Computed values

At the the RPA on a reaction (on r2SCAN's orbitals) level, NaH (Fm-3m) shows an energy to give off H2 by the RPA of 1.31 eV per molecule.

According to the RPA on a reaction (on r2SCAN's orbitals), SrAlH5 (Pbcm, orthorhombic) has an energy to give off H2 by the RPA of 0.41 eV per molecule.

At the the RPA on a reaction (on r2SCAN's orbitals) level, BaAlH5 (Pna21, orthorhombic) shows an energy to give off H2 by the RPA of 0.60 eV per molecule.

At the the RPA on a reaction (on r2SCAN's orbitals) level, SrMgH4 (Cmc21, orthorhombic) shows an energy to give off H2 by the RPA of 0.95 eV per molecule.

At the the RPA on a reaction (on r2SCAN's orbitals) level, alpha-NaAlH4 shows an energy to give off H2 by the RPA of 0.57 eV per molecule.